{"compound": "SnPS3", "space_group": "R-3", "system": "Tl substituting for Sn, 1 in 6", "method": "r2SCAN+rVV10", "a [Å]": 6.561, "lattice parameter c [Å]": 19.25, "mean distance between the dopant and its 6 nearest neighbours [Å]": 3.294, "relative change in volume per atom [%]": -0.146}
{"compound": "Cd2 Mg1 O2 S2 Zn1", "space_group": "Amm2", "method": "PBEsol", "calculated E_g [eV]": 0.87}
{"compound": "Mo7 W1", "space_group": "Im-3m", "system": "Au substituting for W, 1-in-4 replacement", "method": "TPSS", "remark": "doubtful: it includes the strain energy of another functional's geometry", "substitutional energy [eV]": 1.37}
{"compound": "Al1 Ga1 O3", "space_group": "R3", "system": "neutral O interstitial, supercell size: 40 atoms, reference: pure elements", "method": "PBEsol", "E_f [eV]": 2.22}
{"compound": "NbSiC2", "space_group": "P3m1", "method": "PBE", "a [Å]": 3.219, "lattice parameter c [Å]": 11.02, "density ρ [g/cc]": 4.870, "average distance from each atom to its closest neighbor [Å]": 1.975, "shortest interatomic distance [Å]": 1.919}
{"compound": "Mo1 Te4 W1", "space_group": "P-6m2", "method": "rev-vdW-DF2", "bulk modulus B_0 [GPa]": 40}
{"compound": "FeS (iron(II) sulfide)", "system": "freestanding sheet", "method": "LDA", "density of states N(E) averaged over approximately E_F ± 0.4 eV [states/eV per atom]": 0.537}
{"compound": "GaSb (gallium antimonide)", "system": "film, in (110) orientation,, slab thickness of about 9 Å", "method": "PBE", "ionization potential [eV]": 4.53}